Simulation summary

At the r2SCAN+U shifted to the HSE06 gap level, Ba2CuMgV2F14 in C2/c shows a n_∞ of 1.56, an electronic part of the relative permittivity (ε_el) of 2.45, a refractive index at a wavelength of 589 nm of 1.59, a Δn (long-wavelength limit) of 0.026, a double refraction for 589 nm light of 0.054 and a V-number of 17.
According to r2SCAN+rVV10 shifted to the HSE06 gap, NaSnP in P3m1 has a n_∞ of 3.07, an electronic part of the relative permittivity (ε_el) of 9.41, a refractive index at a wavelength of 589 nm of 3.96, a Δn (long-wavelength limit) of 0.391, a double refraction for 589 nm light of 0.421 and an absorption threshold for vertical transitions at α = 1 μm⁻¹ of 2.09 eV.
At the DFT-r2SCAN level, PdCu6Zn in P-6m2 shows a modulus of elasticity in shear of 51.2 GPa, a tensile modulus of 139 GPa, a Poisson ratio of 0.35, a density of 9.43 g/cm3, a bulk modulus of 159 GPa and a universal anisotropy index A^U of 0.35.
According to DFT-r2SCAN, Ho5S7 in C2/m has a stiffness coefficient c46 of -1.0 GPa.